Calculated properties

Calculations on neutral antisite Ag on the La sublattice in AgAs₃La₂Rh₄ in P4̄m2 (30-atom supercell, referenced to the pure elements) with DFT-HSE06 (remark: doubtful: it includes the strain energy of another functional's geometry) yield an energy of formation of 3.24 eV.
With DFT-r2SCAN, we obtain for a neutral O vacancy (site 1 of 2) in Al₂O₆SnZn in R3 (40-atom supercell, referenced to the pure elements) an energy of formation of 5.80 eV.
Calculations on a neutral Ni-on-Ru antisite in RuNi6Cu in P4/mmm (32-atom cell, from the pure elements) with MACE-MPA-0 (machine-learned potential) yield an energy of formation of -0.31 eV.
With DFT-PBEsol, we obtain for a neutral Ta vacancy (site 1 of 3) in C₆MoSi₂Ta₃ in P3m1 (48-atom supercell, referenced to the pure elements) an energy of formation of 4.42 eV.
With rVV10, we obtain for a neutral B-on-N antisite in r-BN in R3m (64-atom cell, B-rich) an energy of formation of 4.19 eV.
With PET-OMat-S (machine-learned potential), we obtain for a neutral Sn vacancy (next to 5 Se and 1 Te) in Ge₃Se₄Sn₂Te in Cm (30-atom supercell, referenced to the pure elements) an energy of formation of 0.73 eV.
Calculations on a neutral Ca vacancy in AgCa₂Ge₄Pt₃ in P4̄m2 (30-atom supercell, referenced to the pure elements) with DFT (LDA) (remark: doubtful: it includes the strain energy of another functional's geometry) yield an energy of formation of 3.74 eV.
With DFT-r2SCAN, we obtain for a neutral Al vacancy (4-fold site) in SrAl in Cmcm (32-atom cell, Al-rich) an energy of formation of 1.12 eV.
With r2SCAN+SOC, we obtain for a neutral Ru vacancy in Cu₃RuZn₄ in P4/mmm (32-atom supercell, referenced to the pure elements) (remark: doubtful: it includes the strain energy of another functional's geometry) an energy of formation of 0.49 eV.
Calculations on neutral antisite Te on the Sn sublattice in SSnTe in I4₁md (24-atom supercell, referenced to the pure elements) with SCAN+rVV10 (remark: doubtful: it includes the strain energy of another functional's geometry) yield an energy of formation of 0.48 eV.
Calculations on a neutral Zr vacancy (next to 5 N and 2 O) in Zr5N5O2 in C2/m (36-atom cell, from the pure elements) with MACE-MPA-0 (machine-learned potential) yield an energy of formation of 6.03 eV.
Calculations on neutral antisite Sn on the Se sublattice (site 2 of 2) in GeSe₆Sn₅ in C2/m (36-atom supercell, referenced to the pure elements) with DFT-HSE06 (remark: doubtful: it includes the strain energy of another functional's geometry) yield an energy of formation of 1.53 eV.